compound	space group	functional	longitudinal acoustic velocity (polycrystalline average) [km/s]	S-wave velocity of the polycrystalline material [km/s]	θD from the mean sound velocity [K]
PbPdTi6	Pm-3	PET-OMAD-S (machine-learned potential)	5.053	2.634	343.8
CoCuPd8	Cmmm	GGA-PBEsol	4.986	2.386	332.2
Ti4Nb3ZrGe4	Amm2	GGA-PBEsol	5.975	3.175	416.2
Ag3ZnPt4La2	C222	GGA-PBEsol	3.585	1.519	188.9
Nb5TaTe6	P-62m	GGA-PBEsol	4.955	2.756	331.4
Ga3CuY2	Cm	GGA-PBEsol	4.971	2.965	366.7
Ni4RhNb	F-43m	PET-OMat-S (machine-learned potential)	6.069	3.278	471.8
Ti2W2Co2CuPt	Fmmm	GGA-PBEsol	5.279	2.670	374.9
SnAg5	C2	GGA-PBEsol	3.743	1.640	212.0
Tl3YLa2Se6	C2/m	GGA-PBEsol	3.245	1.812	193.8
ZrV5Ga2N2	Amm2	GGA-PBEsol	6.560	3.546	509.4
Fe4TiSc	F-43m	PET-OMat-S (machine-learned potential)	5.918	3.308	459.4